First-principles data

Calculations on a Zn atom (bonded to 3 O and 1 H; to 4 O without the defect; 1.85 Å from the defect) at an O vacancy holding one H (charge +1; as H on metal; the missing O was bonded to 2 Ga and 1 Zn; nearest metals Ga at 1.8 Å, Zn at 2.0 Å, Ga at 2.8 Å, Zn at 3.2 Å and In at 3.3 Å) in non-crystalline InGaZnO4 with LAK on r2SCAN geometries (remark: such values missed their lab check; a learned potential made the glass) yield a C_Q(⁶⁷Zn) of -31.4 MHz.